bulk AlN (P63mc) in which tellurium occupies 6.25% of the nitrogen positions (impurity density 3.0×10²¹ cm⁻³) (periodic array of neutral dopants, at the undoped r2SCAN lattice, no spin-orbit coupling) was studied in HSE06 on r²SCAN geometries (remark: not checked against measurements; the structure may be peculiar to so small a cell), where its calculated mean energy of the lowest majority-spin Te p level in the gap (above the valence band edge) equals 0.080 eV, its calculated bottom of the lowest majority-spin Te p level in the gap (above the valence band edge) equals -0.080 eV, its calculated top of the lowest majority-spin Te p level in the gap (above the valence band edge) equals 0.25 eV, its filling of the lowest majority-spin Te p level in the gap equals 100 % and its share on Te of the lowest majority-spin Te p level in the gap equals 44 %.
The band of the rock of CH2 bonded to C and Zn (mixed with the rock of CH3 bonded to C; one mode per cell) at the reacting site after the step O-H* + ZnEt2 → O-ZnEt* + C2H6 on amorphous InGaZnO4 with 6.9 OH per nm² (1.2 nm² cell) was studied in PBEsol (remark: not checked against measurements; one small patch, and a learned potential made the glass; the product may have lower forms; rough, from few k-points), where its IR intensity per cell summed over both in-plane directions equals 29 km/mol.
Within ωB97M-V/SMD//B3LYP-D4, the second transition state in the aqueous cleavage of the Si-O bond of Si(NH2)3-OSiH3 (a cluster model of silicon oxynitride) by HO2⁻ (keeping its O-O bond) (3 further explicit waters, etchant at 1 mol/L, associative path; at this point: H transfer) is found to have a Wiberg bond order (WBO) of the silicon–oxygen bond to the leaving group of 0.49, an IAO charge on the central Si atom of 1.74 e and a q_IAO(leaving O) of -1.02 e.
Ru on Mg's site in MgZnO2 (Pmc21) (an ordered alloy, in the growth that favours it most, with chemical potentials relative to the elements of 0 eV for Ru and -4.15 eV for Mg) was studied in r²SCAN with HSE06 band edges (remark: the host itself is unstable; the chemical potentials are unsure; not checked against measurements), where its formation energy in the +2 charge state with the Fermi level at the valence band maximum equals -1.92 eV, its formation energy in the +1 charge state with the Fermi level at the valence band maximum equals -0.21 eV, its formation energy in the 0 charge state with the Fermi level at the valence band maximum equals 2.73 eV, its formation energy in the -1 charge state with the Fermi level at the valence band maximum equals 6.94 eV and its formation energy with the Fermi level at midgap equals 1.72 eV.
the second intermediate in the aqueous cleavage of the Si-N bond of Si(NHSiH3)(OH)2-NHSiH3 (a cluster model of silicon nitride) by OH⁻ with N(CH3)4⁺ (3 further explicit waters, etchant at 1 mol/L, its parts already together, associative path; at this point: adduct) was studied in ωB97M-V/SMD//B3LYP-D4, where its Wiberg bond order (WBO) of the silicon–nitrogen bond to the leaving group equals 0.32, its IAO charge on the central Si atom equals 1.80 e and its q_IAO(leaving N) equals -0.94 e.
the decomposition of Si2Cl6* to SiCl2SiCl3* + Cl* over Ni/Si-terminated NiSi(111) in the presence of coadsorbed CH2CHCH2 (1.7 nm⁻²) (1.16 nm² cell) was studied in harmonic transition-state theory on RPBE//rev-vdW-DF2 (remark: may be too fast, as any rise to the separated fragments isn't counted), where its log10 γ (reaction probability per gas-phase collision with the surface, no blocking by the layer, 300 °C) equals -18.7.
Within r²SCAN+rVV10, Ce-substituted Pca2₁ HfO2, 12.5% of cation sites ((001) film at -2% biaxial strain, one quasi-random Hf28Ce4O64 cell) is found to have an effective coordination number of Ce of 6.8, a mean Ce bond length of 2.252 angstrom, an effective coordination number of Hf of 6.8, a mean Hf bond length of 2.120 angstrom, an effective coordination number of O of 3.4 and a mean O bond length of 2.130 angstrom.
A Hg atom occupying a Ga lattice site in β-Ga2O3 (C2/m) (charge 0, spin 1/2, on the Ga site with 6 O at a mean 2.00 Å, about C1 symmetry, nucleus: Ga with 6 O at 1.92 to 2.10 Å, 3.19 Å from the atom with the most spin) was studied in PBEsol on HSE06 geometries (remark: the isotropic part lacks core polarization), where its A_iso(⁶⁹Ga) equals -26.8 MHz and its axial hyperfine coupling constant b of ⁶⁹Ga (with A∥ = a + 2b) equals -0.30 MHz.
An In atom (bonded to 6 O at 2.12 to 2.61 Å) in amorphous In-Ga-Zn-O (In:Ga:Zn = 1:2:1) (defect-free, quenched sample 7) was studied in r2SCAN (remark: such values missed their lab check, which had only other elements; a learned potential made the glass), where its ¹¹⁵In quadrupolar coupling constant C_Q equals 313 MHz and its quadrupolar asymmetry parameter η_Q equals 0.31.
Within ωB97M-V/SMD//B3LYP-D4 with no outer waters, the aqueous conversion of [BaF(OH)(H2O)4] (roughly pentagonal pyramidal, singlet) to [BaF(OH)(H2O)3] (trigonal bipyramidal, singlet) (balanced by liquid water) (remark: not checked against measurements) is found to have a standard Gibbs energy change at 25 °C of 4.1 kJ/mol.
Within r²SCAN-D4//ωB97X-D3(BJ), the gas-phase reaction Ru(C2H5)Cp(CO)2 + Si(O)(OSiH3)2 → Ru(OSi(OSiH3)2(CH2CH3))Cp(CO)2 (second reactant: a molecular model of a silanone, which is an Si=O; surface modeled: silica) (remark: not checked against measurements) is found to have a TS enthalpy at 298 K relative to separated reactants (singlet pathway, step 1 of 2) of 2.7 kJ/mol.
Within r²SCAN+rVV10, a surface Co atom (bonded to 7 Si, and to Ru of the adsorbate; 0.7 Å below the adsorbate-free surface's top heavy atom) beside intact adsorbed RuO4 on clean CoSi2(111) surface with Si–Co–Si trilayer termination (coverage 0.91 per nm²) (remark: partly dissociated, with a bond stretched by over 18%; may be in another magnetic state; at best metastable, as a reacted form is lower; a bond of the surface opens) is found to have a distance from Co to its nearest bonded Si neighbour of 2.24 angstrom, a maximum bond distance r_max(Co–Si) of 2.40 angstrom and a Co–Ru bond length to the adsorbate of 2.41 angstrom.